Simulation summary

rutile TiO2 (space group P42/mnm), Os on Ti's site, charge +2, spin 1, about C2h symmetry, nucleus: Ti with 6 O at 1.84 to 2.09 Å, 3.05 Å from the atom with the most spin, mean of 2 alike by HSE06 (remark: hardly checked against measurements for such a metal) -> ⁴⁷Ti principal hyperfine coupling constant (smallest in magnitude) -4.75 MHz, ⁴⁷Ti hyperfine matrix eigenvalue with the second-largest absolute value -5.35 MHz, principal value of A(⁴⁷Ti) with the largest magnitude -7.08 MHz, a$_{iso}$^core(⁴⁷Ti) 0.07 MHz
monoclinic HfO2 (space group P21/c), Ti on Hf's site next to interstitial N, charge +2, spin 1/2, about C1 symmetry, nucleus: Ti with 7 O at 1.88 to 2.22 Å and 1 N at 2.59 Å, part of the defect, 2.59 Å from the atom with the most spin by HSE06 (remark: transition-metal guests' couplings missed their lab check) -> ⁴⁷Ti principal hyperfine coupling constant (smallest in magnitude) -1.84 MHz, ⁴⁷Ti hyperfine matrix eigenvalue with the second-largest absolute value -2.48 MHz, principal value of A(⁴⁷Ti) with the largest magnitude -3.28 MHz, a$_{iso}$^core(⁴⁷Ti) 0.14 MHz
wurtzite AlN (space group P63mc), Sc on Al's site next to Ti on Al's site, charge 0, spin 1/2, about Cs symmetry, nucleus: Ti with 4 N at 1.96 to 2.04 Å, part of the defect and with the most spin by HSE06 (remark: transition-metal guests' couplings missed their lab check; much of the isotropic part may be the PAW potential's error; the orbital term is left out, and may be large) -> ⁴⁷Ti principal hyperfine coupling constant (smallest in magnitude) 9.20 MHz, ⁴⁷Ti hyperfine matrix eigenvalue with the second-largest absolute value 35.2 MHz, principal value of A(⁴⁷Ti) with the largest magnitude 62.1 MHz, a$_{iso}$^core(⁴⁷Ti) 53.0 MHz
beta-gallium oxide, defect pair of a C-on-O substitution and a Ti-on-Ga substitution, charge 0, spin 1/2, on the Ga site with 6 O at a mean 2.00 Å and the O site with 3 Ga at a mean 1.87 Å, about Cs symmetry, nucleus: Ti with 1 C at 1.91 Å and 5 O at 1.92 to 2.15 Å, part of the defect, 1.91 Å from the atom with the most spin by HSE06 (remark: transition-metal guests' couplings missed their lab check; this charge is never the stable one; much of the isotropic part may be the PAW potential's error; the orbital term is left out, and may be large) -> ⁴⁷Ti principal hyperfine coupling constant (smallest in magnitude) -0.23 MHz, ⁴⁷Ti hyperfine matrix eigenvalue with the second-largest absolute value 4.46 MHz, principal value of A(⁴⁷Ti) with the largest magnitude 10.2 MHz, a$_{iso}$^core(⁴⁷Ti) 6.09 MHz